Simulation summary

Crystal  System  Method  Remark  Result
HBr adsorbed on α-cristobalite SiO2(101) with 4.9 Si-CH3 per nm²  coverage 0.61 per nm², intact  RPBE-D3//r²SCAN+rVV10  not checked against measurements  energy of adsorption, negative when adsorption is favorable -0.31 eV
amorphous InGaZnO4  O atom (bonded to 2 In and 1 Zn; 3.91 Å from the defect) at interstitial H (charge -1; as a hydroxyl; nearest metals Zn at 2.4 Å, Ga at 2.7 Å, In at 2.8 Å, In at 2.9 Å and Zn at 3.3 Å)  r²SCAN  such values missed their lab check; a learned potential made the glass; metals trap two of the electrons, and in HSE06 such forms are almost never as stable as charge +1; includes a lasting rearrangement of the glass  nuclear quadrupole coupling constant C_Q of ¹⁷O 5.17 MHz; η (EFG) 0.49